DFT results

[r²SCAN+U] rhombohedral rhodium tungsten oxide (Rh2W3O12) (No. 148): density = 5.42 g/cm³, energy above competing phases = 85 meV/atom
[DFT-r2SCAN] CsBiO3 (R-3): density = 6.39 g/cm³, energy above competing phases = -28 meV/atom, cohesive energy = 3.51 eV/atom
[DFT-r2SCAN] tetragonal Zn2BPN4(103) surface (No. 82) (remark: may be polar): surface energy = 2.05 J/m2
[DFT-r2SCAN] triclinic intermetallic PtCu8 (No. 2): formation energy = -0.07 eV/atom
[DFT-r2SCAN] Ba2VS4 (Pnma): density = 3.98 g/cm³, energy above competing phases = 17 meV/atom, cohesive energy = 4.83 eV/atom
[r²SCAN+rVV10] LiBi2Te4 (R-3m): shear modulus = 6 GPa, Young's modulus = 16 GPa
[r²SCAN+rVV10] NaAlGeTe4 (I-4): density = 4.47 g/cm³, energy above competing phases = 32 meV/atom, cohesive energy = 3.17 eV/atom
[DFT-r2SCAN] Au4Ge3P5 (Pc): volume = 19.7 Å³/atom